Simulation summary

a-Ga-Zn-O (cation ratio Ga:Zn = 5:1), Ga atom (neighbours O at 1.82, 1.83, 1.86 and 1.88 Å; H at 2.19 Å; nearest metal Ga at 3.01 Å; 2.19 Å from the defect) at interstitial H (charge 0; as H on metal; nearest metals Zn at 1.9 Å, Ga at 1.9 Å, Ga at 2.2 Å, Ga at 2.9 Å and Zn at 2.9 Å)
functional: LAK on r²SCAN geometries
remark: a learned potential made the glass; the isotropic part lacks core polarization; this form is never the stable one in HSE06
A_iso(⁶⁹Ga): -60.5 MHz
smallest-magnitude principal value of the ⁶⁹Ga hyperfine tensor: -58.0 MHz
intermediate-magnitude principal component of the gallium-69 hyperfine interaction: -61.5 MHz
largest-magnitude principal value of the ⁶⁹Ga hyperfine tensor: -62.1 MHz